Simulation summary

| crystal | symmetry | system | theory | remark | result |
|---|---|---|---|---|---|
| amorphous HfO$_{2}$ MIM capacitor with Ru(0001) electrodes | - | model's 2 Hf atoms bonded to six O and one Ru in the amorphous HfO2 in a stack | PBEsol on r2SCAN geometries | atoms' shifts narrowly missed their lab check; one small model of the interface; the stack has a lower, rebuilt form; the shift's zero is unsure by a few tenths of an eV; the frozen core made Hf's shifts 21% too large in test molecules | average initial-state contribution to the Hf 4f binding-energy shift, measured from the mean line 3 to 5.5 Å into the amorphous HfO$_{2}$ from the metal -0.01 eV; lowest Hf 4f binding energy shift in the initial-state approximation, relative to the average binding energy in amorphous HfO$_{2}$ at 3–5.5 Å from the metal -0.07 eV; max. initial-state Hf 4f BE shift vs. the mean BE in a-HfO$_{2}$, 3–5.5 Å from the metal 0.05 eV |
| 2-atom Ru nanocluster on the clean (10$\bar{1}$0) face of wurtzite-type ZnO | - | best structure from the search, no reaction with the substrate | r2SCAN+rVV10 | this method missed its lab check; rests on an intact structure that is metastable against reacting with the surface | per-atom dissociation energy of the supported cluster into isolated adatoms 1.08 eV; E$_{detach}$ (one atom to an isolated adatom) 2.17 eV; energy per atom relative to the bulk metal 3.24 eV; average energy per atom needed to remove all atoms of the cluster from the surface to vacuum as free atoms 3.43 eV |
| the reaction BHF2* → BF2* + H* on Ru(0001) | - | - | RPBE//rev-vdW-DF2 | - | barrier height from the adsorbed reactant to the transition state 0.01 eV; transition-state energy referenced to the vapour-phase reactant -0.37 eV |
| ordered Hf$_{0.5}$Zr$_{0.5}$O$_{2}$ | Pc | H–vacancy defect pair (H$_\text{i}$–V$_\text{Hf}$), polar orthorhombic phase, alternating Hf/Zr (001) layers, charge state -3 | r²SCAN | - | QTAIM charge of a single O atom 1.5 Å away from the defect centre -1.37 e; QTAIM charge of a single O atom 2.2 Å away from the defect centre -1.26 e; avg. Bader charge (3 O sites, 2.5 Å from defect center) -1.27 e; QTAIM charge of a single O atom 2.8 Å away from the defect centre -1.30 e; QTAIM charge of a single O atom 2.9 Å away from the defect centre -1.28 e; QTAIM charge of a single O atom 3.1 Å away from the defect centre -1.32 e |
| OH/H-terminated Si(100)-(2×1) (one of each per dimer, all OH on the same side of the dimer row) | - | N atom (in C11H24N3Zr; bonded to H, 2 C and Zr) of reacted ZrCp(NMe2)3 (turned into C11H24N3Zr (with H from the slab, on O)), θ = 0.85 nm⁻² | r2SCAN ΔSCF on r2SCAN+rVV10 geometries | its lab check passed, but had no case like this; other products may be lower | N 1s core-level binding energy (CLBE, from the surface's pre-adsorption vacuum level, aligned to one measured peak) 404.70 eV |
| beta-Si3N4 | P63/m | Ge on Si's site next to interstitial O, charge 0, atom: Ge with 4 N at 1.80 to 1.88 Å, part of the defect | HSE06 ΔSCF on r2SCAN geometries | such values missed their lab check | Ge 2p XPS chemical shift vs. Ge on the Si site (q = 0) 0.26 eV |
| Na5Sn2 | R-3m | r2SCAN structure | r2SCAN+SOC + Boltzmann transport with a constant relaxation time | the same calculation in r2SCAN missed its lab check on Hall coefficients for a constant mean free path; a component's sign depends on the scattering that is assumed | initial slope dρ_H/dB of the ordinary Hall resistivity for B ∥ a at 295 K (negative if electron-like) 14.6 ×10⁻¹⁰ m³/C; R$_{H}$ (ordinary, B → 0, B ∥ c, T = 295 K, negative if electron-like) 2.08 ×10⁻¹⁰ m³/C; ordinary R$_{H}$ at 295 K (low-field limit, directional average, negative if electron-like) 10.4 ×10⁻¹⁰ m³/C |
| InGaZnO4 (R3m) with Ge on 6.25% of the Zn sites (7.7×10²⁰ cm⁻³) | - | crystal with Ga and Zn in separate layers, periodic array of neutral dopants, at the undoped r2SCAN lattice, no spin-orbit coupling | r²SCAN | not checked against measurements | host-core-aligned shift of the valence band maximum (VBM) with doping -0.067 eV; Bloch spectral weight of the VB edge 82 %; projection of the VBM state onto Ge 0.0 %; ΔE$_{CBM}$ (doped minus undoped, host cores aligned) -0.105 eV; spectral weight P$_{Km}$(k) of the conduction band edge state 98 %; Ge share of the CB edge 1.2 % |
| amorphous InGaZnO_x (In/Ga/Zn molar ratio 5/1/6) | - | Zn atom (bonded to 5 O at 1.97 to 2.34 Å), quenched, defect-free, sample ID 1 | LAK on r2SCAN geometries | such values missed their lab check; a learned potential made the glass | C_Q(⁶⁷Zn) 16.6 MHz |
| Cu | Fm$\bar{3}$m | Nb on Cu's site at the extrinsic stacking fault on (111) | r²SCAN | not checked against measurements | segregation energy at the site closest to the fault plane (negative = bound) -0.031 eV |
| anatase TiO$_{2}$:Al,H (1 Al replacing Ti, 1 interstitial H, 8-formula-unit cell) | - | lowest-energy config. found, stress σ = 0 | r2SCAN+rVV10 | this method missed its lab check; these methods wrongly put other TiO2 phases below rutile | ΔE vs. rutile 19.9 meV per formula unit |
| Co(CH$_{2}$CHCH$_{2}$)(ad) + O(ad) → Co(ad) + CH$_{2}$CHCH$_{2}$O(ad) on Co(0001) | - | - | optB88-vdW//rev-vdW-DF2 | the same calculation in rev-vdW-DF2 missed its lab check; the saddle is only one stage's, and another may be higher; DFT didn't follow the whole path | activation barrier from reactants adsorbed at infinite separation 1.57 eV |
| elementary step CH$_{3}$C(CH$_{2}$)CH$_{3}$* + * → CH$_{3}$CCH$_{3}$* + CH$_{2}$* on tetragonal WSi$_{2}$(112) with Si termination | - | - | harmonic transition-state theory on RPBE//rev-vdW-DF2 | the surface itself rearranges | log10 of the reverse rate coefficient in s⁻¹ per surface site at 300 °C, for unit coverages of the reacting species 3.3 |
| the gas-phase dissociative electron attachment e⁻ + SnMe(OH) → SnMe⁻ + OH | - | - | ωB97M-V//ωB97X-D3(BJ) | not checked against measurements | thermochemical threshold E$_{th}$(0 K) 3.09 eV |
| α-cristobalite SiO$_{2}$(101) surface with 2.4 OSi(CH3)3 and 2.4 OH groups per nm² | - | surface Si atom (bonded to O and 2 C, and to C of the adsorbate; 1.4 Å below the adsorbate-free surface's top heavy atom) beside reacted hexafluorobutadiene (turned into C5H3F6 (with CH3 from the slab, on Si)), θ = 0.61 nm⁻² | PBEsol ΔSCF on r2SCAN+rVV10 geometries | its lab check passed, but had no case like this; one of several forms of this termination; other products may be lower | Si 2p3/2 core-level binding energy (CLBE, from the surface's pre-adsorption vacuum level, aligned to one measured peak) 106.07 eV; Si 2p3/2 binding energy shift relative to the substrate peak -1.51 eV |
| the gas-phase dissociation NiCp2 → NiCp + Cp | - | - | r2SCAN-D4//ωB97X-D3(BJ) | not checked against measurements | bond dissociation energy at 0 K 3.81 eV |
| amorphous In-Ga-Zn oxide (In:Ga:Zn = 3:1:2) | - | In atom (neighbours O at 2.07, 2.11, 2.12, 2.20 and 2.37 Å; nearest metal Zn at 3.02 Å; 2.43 Å from the defect) at an O vacancy (charge +1; the missing O was bonded to 4 In; nearest metals In at 1.9 Å, In at 2.2 Å, In at 2.3 Å, In at 2.4 Å and Ga at 3.4 Å) | r²SCAN | a learned potential made the glass; it may ionize in a larger cell | s-orbital spin population in the atom's PAW sphere 0.010 electrons; p component of the local spin magnetization in the PAW sphere 0.005 electrons; on-site d spin population (PAW sphere) 0.004 electrons |
| gaseous AcOMe⁻ | - | doublet, in loosely held pieces, anion of: methyl acetate | ωB97X-D3(BJ) | the ion is at best metastable | smallest C–H separation 1.083 Å; smallest C–O separation 1.252 Å; shortest C-C distance 1.551 Å |
| adsorbate-free m-HfO$_{2}$($\bar{1}$11) | - | reaction Hf(SCH3)3* + CH3SH(g) → Hf(SCH3)4* + H* (on O) at a top Hf atom (originally bonded to 6 O), 1.31 nm^2 surface supercell | ωB97M-V//r2SCAN+rVV10 | not checked against measurements; a state may be metastable; the last uptake includes an O atom's return to its site | reaction energy ΔE for taking up the ligand -0.81 eV |
| t-phase HfO$_{2}$ (P42/nmc) with 6.25% In (cation-site basis) and 1.56% compensating O vacancies (O-site basis) | - | film constrained in plane to the (001) net of the polar phase, biaxially strained by -2%, own lowest-energy orientation, alloy modeled by one Hf$_{30}$In$_{2}$O$_{63}$ SQS | r2SCAN+rVV10 | the tetragonal cell is distorted, and is tetragonal only on average | ECN of In 6.2; average bond length l$_{av}$ of In 2.172 Å; ECN of Hf 6.8; average bond length l$_{av}$ of Hf 2.127 Å; ECN of O 3.5; average bond length l$_{av}$ of O 2.129 Å |
| pseudomorphic Co overlayer on Zn(0001) | - | 2 ML thick | r2SCAN+rVV10 | - | workfunction 4.85 eV; shortest interfacial bond length to substrate Zn 2.57 Å; atoms-in-molecules (AIM) charge per atom of the first layer 0.00 e; magnitude of the Hirshfeld spin moment per top-layer atom 1.90 μ_B; surface-layer d-band centre with respect to the Fermi level -1.67 eV |
| loss of the I ligand from Al(N(CH$_{3}$)$_{2}$)I* to form Al(N(CH$_{3}$)$_{2}$)* and I* on Al-terminated gamma-TiAl(110) | - | - | RPBE//rev-vdW-DF2 | the saddle has no imaginary mode on a rigid slab | barrier height from the adsorbed reactant to the transition state 0.79 eV |
| zinc-blende AlP | - | F substitutional on P (F$_\text{P}$), charge state 0, optimized geometry with off-center F, similar to an interstitial-vacancy complex | r²SCAN | - | distance of the fluorine atom from its nominal lattice position 1.25 Å |
| Al$_{2}$Lu intermetallic | Fd$\bar{3}$m | jump of one host Al atom into a neighboring Al vacancy, d = 2.72 Å, Δ(x, y, z) = (0.25, 0, 0.25) in fractional coordinates | LAK + a wind-force scattering model | the same calculation in r2SCAN missed its lab check; its sign is often wrong in transition metals | K (= Z*$_{w}$·ρ, j ∥ jump direction, negative along the electron flow) -207 μΩ-cm |